Calculated properties

| compound | symmetry | method | remark | ratio of bulk to shear moduli (K/G) | longitudinal sound velocity [km/s] | speed of sound (transverse waves) [km/s] | average sound velocity [km/s] | θ_D [K] | minimum lattice thermal conductivity [W/(m K)] |
|---|---|---|---|---|---|---|---|---|---|
| Ag2GaGeTe4 | I-4 | r2SCAN+rVV10 | metallic, and in good metals electrons carry most of the heat | 6.25 | 3.09 | 1.12 | 1.28 | 121 | 0.30 |
| NbMnPd2 | P4/mmm, No. 123 | DFT-r2SCAN | metallic, and in good metals electrons carry most of the heat | 2.01 | 5.25 | 2.87 | 3.20 | 385 | 1.0 |
| Zr2CuSi | P2_1/m, No. 11 | DFT-r2SCAN | metallic, and in good metals electrons carry most of the heat | 1.93 | 6.07 | 3.36 | 3.74 | 426 | 1.0 |
| MnPd2Pt9 | P4/mmm, No. 123 | DFT-r2SCAN | metallic, and in good metals electrons carry most of the heat | 3.37 | 4.26 | 1.96 | 2.21 | 266 | 0.75 |
| CsSbCl4 | C2/m, No. 12 | r2SCAN+rVV10 | - | 2.05 | 2.75 | 1.49 | 1.67 | 159 | 0.33 |
| Ni2Rh2IrPt2 | C2/m, No. 12 | DFT-r2SCAN | metallic, and in good metals electrons carry most of the heat | 2.29 | 4.95 | 2.60 | 2.91 | 364 | 0.99 |
| half-Heusler ScRhTe | - | DFT-r2SCAN | - | 2.31 | 5.07 | 2.65 | 2.97 | 322 | 0.77 |
| V3MnRu4 | R-3m, No. 166 | DFT-r2SCAN | metallic, and in good metals electrons carry most of the heat | 2.19 | 6.53 | 3.48 | 3.89 | 487 | 1.3 |
| α-Cs2CdI4 | P2_1/m, No. 11 | r2SCAN+rVV10 | - | 2.55 | 1.89 | 0.96 | 1.08 | 89 | 0.16 |
| SrCo2SbF8 | P-1, No. 2 | r2SCAN+U | metallic, and in good metals electrons carry most of the heat | 2.28 | 4.43 | 2.33 | 2.60 | 323 | 0.88 |
| CrSiO2 | P2/c | r2SCAN+U | metallic, and in good metals electrons carry most of the heat | 1.68 | 7.92 | 4.56 | 5.07 | 685 | 2.0 |
| haradaite (SrVSi2O7) | - | r2SCAN+U | - | 1.89 | 6.82 | 3.80 | 4.23 | 544 | 1.5 |
| C3H8O6P2Zn | P2_1/c, No. 14 | r2SCAN+rVV10 | - | 2.01 | 4.42 | 2.42 | 2.70 | 379 | 1.1 |
| Y8Ge3Te3Se | R-3m, No. 166 | r2SCAN+rVV10 | metallic, and in good metals electrons carry most of the heat | 1.53 | 4.69 | 2.77 | 3.07 | 301 | 0.62 |
| Ti5Ru4In | P4/mmm, No. 123 | DFT-r2SCAN | metallic, and in good metals electrons carry most of the heat | 1.96 | 6.06 | 3.34 | 3.72 | 446 | 1.1 |
| Fe6Al5 | C2/m | DFT-r2SCAN | metallic, and in good metals electrons carry most of the heat | 1.80 | 6.65 | 3.76 | 4.18 | 529 | 1.4 |